With LAK ΔSCF on r²SCAN geometries, we obtain for an O atom (of a hydroxyl; neighbours In at 2.13 Å (which has 5 O), In at 2.19 Å (6 O); H at 0.987 Å; 0.99 Å from the defect) at interstitial H (charge +1; as a hydroxyl; nearest metals In at 2.6 Å, In at 2.6 Å, In at 2.9 Å, Ga at 3.1 Å and In at 3.1 Å) in amorphous InGaZnO4 of low density (5.24 g/cm³) (remark: a learned potential made the glass; without the cell's charged background, about 0.2 eV higher per unit of positive charge) an O 1s chemical shift in binding energy, referenced to the average of all O sites in the defect-free film of 1.11 eV.